Q: What does r2SCAN+D3(BJ) give for a neutral Pt vacancy (V_Pt) (site 3 of 3) in Pt3SnSSe7 [P3m1, #156] (pure-element reservoirs, 48-atom supercell)?
A: The defect formation enthalpy ΔH_f is 3.65 eV.

Task: estimate the hybrid DFT (HSE06) result for Mg2Ge2Sb3As [C2, #5].
Answer: atomic volume 29.5 Å3/atom

Task: estimate the DFT (PBEsol) result for the (110) surface of LaCu2F6 [C2/m] (11.1 Å film).
Answer: surface energy 0.30 J m-2

Q: What does DFT (r2SCAN) give for the (110) surface plane of Z phase (CrTaN) (8.5 Å thick)?
A: The N(E) within ~0.2 eV of E_F is 0.376 states/eV per atom.